Computed values

With harmonic transition-state theory on rev-vdW-DF2, we obtain for Ru(CH2CHCHCH2)(CO)3* + O* → Ru(CH2CHCHCH2)(CO)2* + CO2* on Ru(0001) (remark: this method missed its lab check on barriers; the saddle is only one stage's, and another may be higher; DFT didn't follow the whole path) a log10 of the site-normalized forward rate constant in s⁻¹ at unit coverages, 200 °C of -10.6, a log10 of the site-normalized forward rate constant in s⁻¹ at unit coverages, 300 °C of -6.3, a log10 of the site-normalized forward rate constant in s⁻¹ at unit coverages, 400 °C of -3.4 and a log10 of the reverse reaction rate per site in s⁻¹ at unit coverages and 300 °C of 6.8.

With harmonic transition-state theory on r2SCAN+rVV10//rev-vdW-DF2, we obtain for the loss of one H atom from adsorbed NH3 to the Mo(110) surface, leaving NH2* and H*, at a CO precoverage of 7.1 per nm² (periodic surface cell of 1.12 square nanometres) (remark: the same calculation in rev-vdW-DF2 missed its lab check on clean surfaces' barriers; the layer rearranges into a higher form than its reference, and a lower one may exist) a log₁₀ of the forward rate constant k_f (s⁻¹) at 200 °C of 2.8, a log₁₀ of the forward rate constant k_f (s⁻¹) at 300 °C of 4.5, a log₁₀ of the forward rate constant k_f (s⁻¹) at 400 °C of 5.7 and a log10 of the reverse reaction rate per site in s⁻¹ at unit coverages and 300 °C of 0.6.

With harmonic transition-state theory on optB88-vdW//rev-vdW-DF2, we obtain for the reaction (CH3)3CNH2* → CH3C(CH2)(CH3)NH2* + H* on Ni(111) (remark: the same calculation in rev-vdW-DF2 missed its lab check on barriers) a log₁₀ of the forward rate constant k_f (s⁻¹) at 200 °C of 4.5, a log₁₀ of the forward rate constant k_f (s⁻¹) at 300 °C of 5.8, a log₁₀ of the forward rate constant k_f (s⁻¹) at 400 °C of 6.8, a log10 of the reverse reaction rate per site in s⁻¹ at unit coverages and 300 °C of 8.0 and a log10 of the reactive sticking coefficient at 300 °C of -0.5.

With harmonic transition-state theory on RPBE//rev-vdW-DF2, we obtain for the dissociation of adsorbed IrI into adsorbed Ir and I on Ir(111) a log₁₀ of the forward rate constant k_f (s⁻¹) at 200 °C of 4.0, a log₁₀ of the forward rate constant k_f (s⁻¹) at 300 °C of 5.4, a log₁₀ of the forward rate constant k_f (s⁻¹) at 400 °C of 6.5 and a log10 of the reverse reaction rate per site in s⁻¹ at unit coverages and 300 °C of 10.7.

Calculations on the reaction Ru(tmm)(CO)2* → Ru(CO)2* + tmm* on Al-terminated RuAl(100) (tmm: trimethylenemethane) with harmonic transition-state theory on RPBE//rev-vdW-DF2 (remark: a bond is so stretched that an adsorbate may be little more than its pieces) yield a log₁₀ of the forward rate constant k_f (s⁻¹) at 200 °C of 10.4, a log₁₀ of the forward rate constant k_f (s⁻¹) at 300 °C of 10.9 and a log₁₀ of the forward rate constant k_f (s⁻¹) at 400 °C of 11.3.

Calculations on the reaction Rh(acac)3* → Rh(acac)2* + acac* on Rh(111) precovered with 3.8 NH per nm² (1.57 nm² cell, acac: acetylacetonate) with harmonic transition-state theory on optB88-vdW//rev-vdW-DF2 (remark: the same calculation in rev-vdW-DF2 missed its lab check on clean surfaces' barriers; only an estimate, as no saddle converged; may be too fast, as any rise to the separated fragments isn't counted) yield a log₁₀ of the forward rate constant k_f (s⁻¹) at 200 °C of 0.3, a log₁₀ of the forward rate constant k_f (s⁻¹) at 300 °C of 2.6 and a log₁₀ of the forward rate constant k_f (s⁻¹) at 400 °C of 4.2.

Calculations on *CO2 → *CO + *O on CoSi2(111) (Si-terminated) with harmonic transition-state theory on optB88-vdW//rev-vdW-DF2 (remark: the same calculation in rev-vdW-DF2 missed its lab check on barriers; the barrier may be too low, as DFT didn't follow the whole path) yield a log₁₀ of the forward rate constant k_f (s⁻¹) at 200 °C of 6.8, a log₁₀ of the forward rate constant k_f (s⁻¹) at 300 °C of 8.1, a log₁₀ of the forward rate constant k_f (s⁻¹) at 400 °C of 9.0, a log10 of the reverse reaction rate per site in s⁻¹ at unit coverages and 300 °C of 4.2 and a log10 of the reactive sticking coefficient at 300 °C of -3.4.

With harmonic transition-state theory on optB88-vdW//rev-vdW-DF2, we obtain for the reaction Al(CH3)BrCl* → Al(CH3)Cl* + Br* on Al-terminated Al3Ta(110) (remark: the same calculation in rev-vdW-DF2 missed its lab check on barriers) a log₁₀ of the forward rate constant k_f (s⁻¹) at 200 °C of 8.4, a log₁₀ of the forward rate constant k_f (s⁻¹) at 300 °C of 9.2, a log₁₀ of the forward rate constant k_f (s⁻¹) at 400 °C of 9.7, a log10 of the reverse reaction rate per site in s⁻¹ at unit coverages and 300 °C of 12.1 and a log10 of the reactive sticking coefficient at 300 °C of 0.0.